First-principles data

With DFT-r2SCAN, we obtain for NaHg in I4/mmm a magnetic moment of 0.00 μ_B/atom. With DFT-r2SCAN, we obtain for intermetallic NaRa in Pm-3m a magnetic moment of 0.00 μ_B/atom. Calculations on the rubidium potassium selenide RbK2Se3 in Amm2 with r2SCAN+rVV10 yield a magnetic moment of 0.00 μ_B/atom. With DFT (LDA), we obtain for ReRhPt in Pnma a magnetic moment of 0.00 μ_B/atom. With DFT-r2SCAN, we obtain for the thallium zinc iodide Tl2ZnI4 in P2_1 a magnetic moment of 0.00 μ_B/atom. Calculations on silver tantalate (AgTaO3) in Cc with DFT-r2SCAN yield a magnetic moment of 0.00 μ_B/atom. Calculations on intermetallic IrBe3 in Immm with DFT-r2SCAN yield a magnetic moment of 0.00 μ_B/atom. With r2SCAN+rVV10, we obtain for the lanthanum gold antimonide La3Au3Sb4 in I-43d a magnetic moment of 0.00 μ_B/atom.